DFT results

formula  space group  functional  remark  result
RuSi4P4  P1, #1  r2SCAN meta-GGA  signs depend on the cell's orientation  piezoelectric matrix element e31 (stress-charge form) 0.01 C m⁻²; piezoelectric matrix element e32 (stress-charge form) 0.03 C m⁻²; piezoelectric matrix element e33 (stress-charge form) 0.06 C m⁻²; piezoelectric matrix element e34 (stress-charge form) 0.08 C m⁻²; piezoelectric matrix element e35 (stress-charge form) -0.08 C m⁻²; piezoelectric matrix element e36 (stress-charge form) 0.03 C m⁻²
Ag2MgTiSe4  I-4, #82  r2SCAN+rVV10 and r2SCAN  signs depend on the cell's orientation  piezoelectric matrix element e14 (stress-charge form) 0.26 C m⁻²; piezoelectric matrix element e15 (stress-charge form) -0.08 C m⁻²; piezoelectric matrix element e31 (stress-charge form) -0.02 C m⁻²; piezoelectric matrix element e36 (stress-charge form) 0.17 C m⁻²
Ge7Si25  P1  r2SCAN meta-GGA  signs depend on the cell's orientation  piezoelectric matrix element e11 (stress-charge form) 0.00 C m⁻²; piezoelectric matrix element e12 (stress-charge form) 0.00 C m⁻²; piezoelectric matrix element e13 (stress-charge form) 0.00 C m⁻²; piezoelectric matrix element e14 (stress-charge form) 0.00 C m⁻²; piezoelectric matrix element e15 (stress-charge form) 0.00 C m⁻²; piezoelectric matrix element e16 (stress-charge form) 0.00 C m⁻²
Na3P3O6N3H3·H2O  C2, #5  r2SCAN meta-GGA  signs depend on the cell's orientation  piezoelectric matrix element e14 (stress-charge form) -0.06 C m⁻²; piezoelectric matrix element e16 (stress-charge form) 0.06 C m⁻²; piezoelectric matrix element e21 (stress-charge form) -0.03 C m⁻²; piezoelectric matrix element e22 (stress-charge form) 0.04 C m⁻²; piezoelectric matrix element e23 (stress-charge form) 0.04 C m⁻²; piezoelectric matrix element e25 (stress-charge form) 0.00 C m⁻²
KFe(HPO3)2  P63mc, #186  r2SCAN+U and HSE06  signs depend on the cell's orientation  piezoelectric matrix element e15 (stress-charge form) 0.23 C m⁻²; piezoelectric matrix element e31 (stress-charge form) 0.06 C m⁻²; piezoelectric matrix element e33 (stress-charge form) 0.37 C m⁻²
YCr3(BO3)4  R32, #155  r2SCAN+U and HSE06  signs depend on the cell's orientation  piezoelectric matrix element e11 (stress-charge form) 0.64 C m⁻²; piezoelectric matrix element e14 (stress-charge form) -0.34 C m⁻²
C8H4O4Sn  C2  r2SCAN+rVV10 and r2SCAN  signs depend on the cell's orientation  piezoelectric matrix element e14 (stress-charge form) -0.05 C m⁻²; piezoelectric matrix element e16 (stress-charge form) 0.14 C m⁻²; piezoelectric matrix element e21 (stress-charge form) 0.21 C m⁻²; piezoelectric matrix element e22 (stress-charge form) 0.12 C m⁻²; piezoelectric matrix element e23 (stress-charge form) -0.04 C m⁻²; piezoelectric matrix element e25 (stress-charge form) 0.00 C m⁻²
GeTeSe  P1, #1  r2SCAN+rVV10 and r2SCAN  signs depend on the cell's orientation  piezoelectric matrix element e31 (stress-charge form) 0.03 C m⁻²; piezoelectric matrix element e32 (stress-charge form) -0.09 C m⁻²; piezoelectric matrix element e33 (stress-charge form) 0.03 C m⁻²; piezoelectric matrix element e34 (stress-charge form) -0.12 C m⁻²; piezoelectric matrix element e35 (stress-charge form) -0.06 C m⁻²; piezoelectric matrix element e36 (stress-charge form) 0.01 C m⁻²
NaSnP  P63mc, #186  r2SCAN+rVV10 and r2SCAN  signs depend on the cell's orientation  piezoelectric matrix element e15 (stress-charge form) -0.26 C m⁻²; piezoelectric matrix element e31 (stress-charge form) -0.26 C m⁻²; piezoelectric matrix element e33 (stress-charge form) -0.15 C m⁻²
AuInSe2  I-42m, #121  r2SCAN+rVV10 and r2SCAN  signs depend on the cell's orientation  piezoelectric matrix element e14 (stress-charge form) -0.01 C m⁻²; piezoelectric matrix element e36 (stress-charge form) -0.04 C m⁻²
Cu2InAlSe2S2  C2, #5  r2SCAN meta-GGA  signs depend on the cell's orientation  piezoelectric matrix element e14 (stress-charge form) 0.01 C m⁻²; piezoelectric matrix element e16 (stress-charge form) -0.13 C m⁻²; piezoelectric matrix element e21 (stress-charge form) -0.20 C m⁻²; piezoelectric matrix element e22 (stress-charge form) 0.00 C m⁻²; piezoelectric matrix element e23 (stress-charge form) 0.19 C m⁻²; piezoelectric matrix element e25 (stress-charge form) 0.01 C m⁻²
SrMg2Ga2N4  Cm, #8  r2SCAN meta-GGA  signs depend on the cell's orientation  piezoelectric matrix element e11 (stress-charge form) -0.56 C m⁻²; piezoelectric matrix element e12 (stress-charge form) 0.04 C m⁻²; piezoelectric matrix element e13 (stress-charge form) 0.05 C m⁻²; piezoelectric matrix element e15 (stress-charge form) -0.13 C m⁻²; piezoelectric matrix element e24 (stress-charge form) -0.01 C m⁻²; piezoelectric matrix element e26 (stress-charge form) -0.17 C m⁻²
Ag3VSe2S2  Cmm2, #35  r2SCAN+rVV10 and r2SCAN  signs depend on the cell's orientation  piezoelectric matrix element e15 (stress-charge form) 0.08 C m⁻²; piezoelectric matrix element e24 (stress-charge form) -0.09 C m⁻²; piezoelectric matrix element e31 (stress-charge form) 0.08 C m⁻²; piezoelectric matrix element e32 (stress-charge form) -0.06 C m⁻²; piezoelectric matrix element e33 (stress-charge form) 0.00 C m⁻²
BeCN2  Cm  r2SCAN+rVV10 and r2SCAN  signs depend on the cell's orientation  piezoelectric matrix element e11 (stress-charge form) -0.22 C m⁻²; piezoelectric matrix element e12 (stress-charge form) 0.05 C m⁻²; piezoelectric matrix element e13 (stress-charge form) 0.01 C m⁻²; piezoelectric matrix element e15 (stress-charge form) -0.03 C m⁻²; piezoelectric matrix element e24 (stress-charge form) -0.15 C m⁻²; piezoelectric matrix element e26 (stress-charge form) 0.07 C m⁻²
LiTlHPO3  C2  r2SCAN+rVV10 and r2SCAN  signs depend on the cell's orientation  piezoelectric matrix element e14 (stress-charge form) 0.14 C m⁻²; piezoelectric matrix element e16 (stress-charge form) -0.10 C m⁻²; piezoelectric matrix element e21 (stress-charge form) 0.02 C m⁻²; piezoelectric matrix element e22 (stress-charge form) -0.17 C m⁻²; piezoelectric matrix element e23 (stress-charge form) -0.08 C m⁻²; piezoelectric matrix element e25 (stress-charge form) 0.04 C m⁻²
BaSrSeS  R3m, #160  r2SCAN+rVV10 and r2SCAN  signs depend on the cell's orientation  piezoelectric matrix element e15 (stress-charge form) 0.03 C m⁻²; piezoelectric matrix element e22 (stress-charge form) -0.03 C m⁻²; piezoelectric matrix element e31 (stress-charge form) 0.03 C m⁻²; piezoelectric matrix element e33 (stress-charge form) -0.01 C m⁻²